First-principles data

## gaseous SnCl2(C2H4), name: dichloro(ethylene)tin
binary-encounter-Bethe (BEB) theory on G0W0 levels//ωB97X-D3(BJ) results
remark: not checked against measurements
10 eV total electron ionisation (EI) cross-section: 0.0860 Å²
12 eV total electron ionisation (EI) cross-section: 0.862 Å²
15 eV total electron ionisation (EI) cross-section: 3.40 Å²
20 eV total electron ionisation (EI) cross-section: 7.54 Å²
30 eV total electron ionisation (EI) cross-section: 12.9 Å²
50 eV total electron ionisation (EI) cross-section: 16.6 Å²

## gas-phase dissociative electron attachment e⁻ + W(vtms)(CO)4 → W(CO)4⁻ + SiMe3(vinyl), vtms: vinyltrimethylsilane
r²SCAN-D4//ωB97X-D3(BJ) results
remark: not checked against measurements
thermochemical threshold E_th(0 K): -0.11 eV

## Cl interstitial in amorphous In-Ga-Zn-O (In:Ga:Zn = 5:1:6), mean over sites
DD-PBE0 results
remark: a learned potential made the glass; not checked against measurements; a lower hop is often missed; one hop doesn't show how mobile it is
minimum migration barrier for a single Cl hop in the -1 charge state: 1.58 eV

## Ru [P63/mmc], Ta-C pair (Ta on Ru's site and interstitial C), 96-site supercell, 4.55 Å apart, sharing 1 host neighbour, C beside 6 Ru
DFT (r2SCAN) results
remark: not checked against measurements; may not be converged with the k-mesh
binding energy of the complex (positive if association is favoured): -0.002 eV

## Ir(111) precovered with 0.25 ML O at fcc hollow sites in a (2×2) arrangement, plus 23.6 adsorbed F per nm², 1.02 nm² cell
r²SCAN+rVV10 results
remark: a rebuilt layer, which a real surface needn't reach; from a provisional projection
avg. ICOHP (Ir–Ir back bonds, intact), before modification, surface Ir binding 1 added F: -1.46 eV
⟨ICOHP⟩ of intact Ir–Ir backbonds, after modification, surface Ir with 1 added F: -1.53 eV

## hydroxylated m-HfO2(-111) termination (per nm²: 2.3 terminal OH, 2.3 μ-OH, 2.3 H2O), surface Hf atom (bonded to 6 O, and to F of the adsorbate; 2.7 Å below the adsorbate-free surface's top heavy atom; one of 2 alike) beside reacted hexafluorobutadiene (split into F (on Hf) and C4F5 (on O)), coverage 0.76 per nm²
r²SCAN+rVV10 results
remark: other products may be lower
Hf-O bond length (min): 2.03 angstrom
longest Hf-O bond distance: 2.23 angstrom
substrate–adsorbate bond distance d(Hf–F): 2.10 angstrom

## CaF2 [Fm-3m], complex of Na replacing Ca and a Ca monovacancy, in the lowest form on its migration path
hybrid DFT (HSE06) results
remark: the pair may not be bound; not checked against measurements
lowest principal value of the elastic dipole tensor for q = -3, E_F = E_VBM (positive = expansive): 14.1 eV
second-largest principal value of the elastic dipole tensor P_ij at q = -3 with the Fermi level at the valence band edge (positive sign for expansion): 14.3 eV
most positive principal value of the elastic dipole tensor for charge state -3, Fermi level pinned at the VBM (positive for an expansive defect): 14.3 eV

## Mo at the Σ = 5 (310)[001] symmetric tilt grain boundary in bcc W, substituting for W, 1.26 solute atoms per nm²
DFT (r2SCAN) results
nearest-neighbor Mo-W distance (shortest): 2.55 angstrom
net atomic charge of the Mo solute from Bader analysis: 0.15 e
additional expansion perpendicular to the boundary plane vs. the clean boundary: -0.01 angstrom

## AlOs [Pm-3m], Ca replacing Al, rich limits set by the pure elements or spontaneous vacancies, ignoring other compounds
DFT (r2SCAN) results
remark: not checked against measurements
defect formation energy of dissolved Ca, Os-rich chemical potentials, bulk Ca reference: 3.07 eV
defect formation energy of dissolved Ca, Al-rich chemical potentials, bulk Ca reference: 3.96 eV

## transition state of the gas-phase ligand exchange Ru(CH3)Cp(CO)2 + Zn(C2H5)2 → Ru(C2H5)Cp(CO)2 + Zn(C2H5)(CH3), singlet path
ωB97X-D3(BJ) results
Ru···C separation in the bond undergoing cleavage: 2.99 angstrom
Mayer bond index of the breaking Ru···C bond: 0.14
Zn···C separation in the bond undergoing cleavage: 2.03 angstrom
Mayer bond index of the breaking Zn···C bond: 0.80
d(Ru–C) of the forming bond: 3.32 angstrom
MBO of the forming Ru–C bond: 0.08

## Mg-Nb co-doped m-HfO2 (P21/c), 3.12 cat% Mg and 6.25 cat% Nb, stress-free, one quasi-random Hf29Nb2MgO64 cell
DFT (r2SCAN) results
mean static k value at fixed strain: 18.6
lowest principal clamped static permittivity ε^S: 15.2
intermediate principal component of the static permittivity tensor (clamped): 19.4
greatest principal value of the static relative permittivity tensor at zero strain change: 21.3

## In-Ga-O in the amorphous phase (In:Ga at. ratio 2:1), Ga atom (bonded to 4 O at 1.83 to 1.87 Å), defect-free, quenched sample 8
DFT (r2SCAN) results
remark: such values missed their lab check; a learned potential made the glass
⁷¹Ga quadrupole coupling C_Q (eQV_zz/h): 14.7 MHz
electric-field-gradient (EFG) asymmetry η: 0.56

## ligand-exchange pathway from ScCl3 + In(CH3)3 to Sc(CH3)Cl2 + In(CH3)2Cl in the gas phase
collision-limit rate theory on PW6B95-D3(BJ)//ωB97X-D3(BJ) results
remark: not checked against measurements; no saddle was found, and the real rate may be far lower; the pair may be trapped as a complex
log10 of the upper-bound bimolecular rate constant in cm³/(molecule·s) at 100 °C (high-pressure limit): -16.3
log10 of the upper-bound bimolecular rate constant in cm³/(molecule·s) at 200 °C (high-pressure limit): -14.7
log10 of the upper-bound bimolecular rate constant in cm³/(molecule·s) at 300 °C (high-pressure limit): -13.6
log10 of the upper-bound bimolecular rate constant in cm³/(molecule·s) at 400 °C (high-pressure limit): -12.8

## intermediate, Si-Ge cleavage in SiH(GeH3)2-GeH3 by H2O with H3PO4 assistance (aq), cluster model of SiGe, 3 further explicit waters, etchant at 1 mol/L, direct path with no adduct; at this point: with the bond broken and a new group on the center
ωB97M-V/SMD//B3LYP-D4 results
q_IAO(central Si): 0.74 e
partial charge on the leaving germanium from intrinsic atomic orbital analysis: -0.27 e
Wiberg bond index of the newly formed Si–O bond: 0.72

## La-doped layered hexagonal ZnO with charge-compensating cation vacancies (La on 4.17%, vacancies on 2.08% of cation sites), layers held flat, stress-free, one quasi-random Zn45La2O48 cell
r²SCAN+rVV10 results
effective number of nearest neighbors of Zn: 4.3
average bond length of Zn: 2.021 angstrom
effective number of nearest neighbors of La: 4.8
average bond length of La: 2.351 angstrom
effective number of nearest neighbors of O: 4.2
average bond length of O: 2.025 angstrom

## reaction AlCl2* + NiCl2* → AlCl3* + NiCl* on the Al-terminated Ni2Al3(10-11) surface
r²SCAN+rVV10//rev-vdW-DF2 results
remark: the same calculation in rev-vdW-DF2 missed its lab check; the path may rise further; only an estimate, as no saddle converged
ΔE‡ from the separately adsorbed reactants: 0.63 eV

## MoSi2 [I4/mmm], brittle cleavage along a (001) sheet of Nb solutes occupying Mo lattice sites, C11b structure, 2.44 Nb per nm² or 1 per 4 primitive cells of the plane, neutral cell, cut between atomic planes 1.33 Å apart, with Si outermost on both sides
DFT (r2SCAN) results
decohesion energy without relaxation at a separation of 2.2 Å beyond the equilibrium interplanar spacing: 4.631 J/m2
decohesion energy for complete rigid separation: 4.991 J/m2

## aqueous oxidation of the Si-H bond of Si-H on the dimer of a nine-atom cage cut from Si(100) and capped with H (a cluster model of silicon) by peracetic acid with HF, 3 further explicit waters, etchant at 1 mol/L, its parts already together, an alternative to the lowest path found, multistep oxidation
ωB97M-V/SMD//B3LYP-D4 results
remark: this method missed its lab check
Gibbs free energy barrier at 25 °C (largest rise from the reactants or any preceding minimum): 134.5 kJ/mol

## GaP, complex of Si replacing Ga and a P monovacancy, charge +1, spin 1/2, about Cs symmetry, nucleus: Ga with 4 P at 2.35 to 2.39 Å, 3.9 Å from the atom with the most spin
DD-PBE0 on HSE06 geometries results
remark: this charge is never the stable one; the isotropic part lacks core polarization
isotropic hyperfine parameter a(⁶⁹Ga): 67.6 MHz
dipolar hyperfine coupling T(⁶⁹Ga) (A∥ = A_iso + 2T): 6.14 MHz

## In-Zn-O in the amorphous phase (In:Zn at. ratio 5:1), O atom (neighbours Zn at 2.00 Å (which has 5 O), Zn at 2.02 Å (4 O), Zn at 2.16 Å (5 O), In at 2.18 Å (5 O); 2.75 Å from the defect) at an O vacancy (charge 0; the missing O was bonded to 3 In; nearest metals In at 1.8 Å, In at 1.9 Å, In at 2.2 Å, Zn at 3.4 Å and Zn at 3.5 Å), 1 eV broadening, energy scale calibrated to ZnO's measured peak
r²SCAN with a full core hole results
remark: not checked against measurements; a learned potential made the glass; it may ionize in a larger cell; includes a lasting rearrangement of the glass
maximum cross-section σ_max of the 1st of 3 O K-edge absorption peaks: 1.11 Mb
X-ray absorption cross-section σ at the 2nd of 3 O K-edge peaks: 0.86 Mb
maximum cross-section of the 3rd of 3 peaks in the O K-edge absorption spectrum: 0.53 Mb

## amorphous In2O3, In atom (bonded to 6 O; 3.86 Å from the defect) at interstitial H (charge -1; as H on metal; nearest metals In at 1.7 Å, In at 3.1 Å, In at 3.1 Å, In at 3.2 Å and In at 3.5 Å)
DFT (r2SCAN) results
remark: such values missed their lab check, which had only other elements; a learned potential made the glass; usually not the lowest form at this charge; includes a lasting rearrangement of the glass
indium-115 quadrupolar coupling C_Q: -147 MHz
electric-field-gradient (EFG) asymmetry η: 0.88

## monoclinic O2Zr [P21/c], Ir replacing Zr, net spin 2 μB at charge +1 and 1 μB at charge 0
DFT (r2SCAN) results
remark: the spin is unsure; this method missed its lab check
(+1/0) defect level above the top of the valence band: 1.23 eV
(+1/0) defect level below the bottom of the conduction band: 2.93 eV

## amorphous In-Ga-Zn-O (In:Ga:Zn = 3:1:2), O atom (bonded to 1 Ga and 3 Zn; 3.91 Å from the defect) at an O vacancy (charge 0; the missing O was bonded to 3 In; nearest metals In at 1.9 Å, In at 1.9 Å, In at 2.3 Å, Zn at 3.5 Å and Zn at 3.5 Å)
DFT (r2SCAN) results
remark: not checked against measurements; a learned potential made the glass; with the core hole its sign may differ
initial-state oxygen 1s core-electron binding energy minus its mean value in the film without defects: -0.30 eV
initial-state O 1s core-level binding energy shift relative to the same atom in the defect-free structure: -0.03 eV

## perovskite BaZrO3 with 1 Sc_Zr and 1 Ta_Zr substitutions in 8 formula units, lowest arrangement found, stress-free, space group P4/mmm, pseudocubic axes a ≤ b ≤ c
PBEsol on r²SCAN+rVV10 geometries results
remark: not checked against measurements; its symmetry isn't settled
average a-axis dynamical effective charge of oxygen: -2.95 e
average Z*_bb(O): -2.95 e
average c-axis Born charge of oxygen: -2.93 e